formula & case & method & remark & ΔΦB for electrons (P away from electrode − P toward electrode) [eV] \\
\hline
shorted FeCAP made of (111)-oriented Pca21 Hf₀.₅Zr₀.₅O₂ and Ru(0001) electrodes & 6 cation planes thick, ordered alloy, hcp Ru strained to fit the film, abrupt single-domain model, polarization counted from cubic fluorite, with 1 O removed for each outermost cation at its top interface, at the bottom electrode & PBEsol with a finer k-mesh on r2SCAN+rVV10 geometries & the same calculation in r2SCAN+rVV10 missed its lab check; includes any change in the interface's bonding & -0.23 \\